adlayer of dmpd on Ru(10-11), 0.93 nm² cell, dmpd: 2,4-dimethylpentadienyl by RPBE//rev-vdW-DF2 (remark: not checked against measurements; a forced packing, past saturation) -> mean formation energy per adsorbate (3.2 per nm², against CH4(g) and H2(g)) 8.36 eV
C5H5 adsorbed on Rh(211), 1.78 nm² of surface per periodic cell by RPBE//rev-vdW-DF2 (remark: not checked against measurements; a forced packing, past saturation) -> mean formation energy per adsorbate (5.1 per nm², against CH4(g) and H2(g)) 7.18 eV
I/δ-Ni₂Si(100), Ni-terminated, axes b < a < c, 1.05 nm² of surface per periodic cell by RPBE//rev-vdW-DF2 (remark: not checked against measurements; at best metastable in rev-vdW-DF2; a forced packing, past saturation) -> mean formation energy per adsorbate (8.6 per nm², against I2(g)) -0.40 eV
overlayer of N atoms on the mixed Si/Ti termination of C54-type TiSi₂(131) (axes chosen so that a < b < c), 1.11 nm² of surface per periodic cell by optB88-vdW//rev-vdW-DF2 (remark: not checked against measurements; the surface itself rearranges; lies above a mixture of thinner and denser layers in rev-vdW-DF2) -> mean formation energy per adsorbate (7.2 per nm², against N2(g)) -1.25 eV, mean formation energy per adsorbate (9.0 per nm², against N2(g)) -1.18 eV, mean formation energy per adsorbate (10.9 per nm², against N2(g)) -1.24 eV, mean formation energy per adsorbate (12.7 per nm², against N2(g)) -1.22 eV, mean formation energy per adsorbate (14.5 per nm², against N2(g)) -1.22 eV
atomic N adlayer on Si-terminated TaSi₂(101̄2), 1.53 nm² of surface per periodic cell by rev-vdW-DF2 (remark: not checked against measurements; the surface itself rearranges; at best metastable in rev-vdW-DF2; lies above a mixture of thinner and denser layers in rev-vdW-DF2; may be far too high, as forms that rebuild the surface were set aside) -> mean formation energy per adsorbate (11.1 per nm², against N2(g)) -0.88 eV, mean formation energy per adsorbate (13.8 per nm², against N2(g)) -0.73 eV
cyclopentadienyl on CoAl(110) with mixed Al–Co termination, 1.6 nm² of surface per periodic cell by rev-vdW-DF2 (remark: not checked against measurements) -> mean formation energy per adsorbate (0.6 per nm², against CH4(g) and H2(g)) 4.59 eV, mean formation energy per adsorbate (1.3 per nm², against CH4(g) and H2(g)) 4.59 eV, mean formation energy per adsorbate (1.9 per nm², against CH4(g) and H2(g)) 4.63 eV, mean formation energy per adsorbate (2.5 per nm², against CH4(g) and H2(g)) 4.64 eV, mean formation energy per adsorbate (3.1 per nm², against CH4(g) and H2(g)) 4.85 eV, mean formation energy per adsorbate (4.4 per nm², against CH4(g) and H2(g)) 5.06 eV
CN(ads) on Mo(321), 1.11 nm² of surface per periodic cell by RPBE//rev-vdW-DF2 (remark: the surface itself rearranges; a forced packing, past saturation) -> mean formation energy per adsorbate (11.7 per nm², against CH4(g), NH3(g) and H2(g)) 2.14 eV, mean formation energy per adsorbate (12.6 per nm², against CH4(g), NH3(g) and H2(g)) 2.32 eV
atomic Cl adlayer on Si-terminated Mo₃Si(110), 1.35 nm² of surface per periodic cell by rev-vdW-DF2 (remark: not checked against measurements; the surface itself rearranges; at best metastable in rev-vdW-DF2; may be far too high, as forms that rebuild the surface were set aside) -> mean formation energy per adsorbate (13.3 per nm², against Cl2(g)) -1.35 eV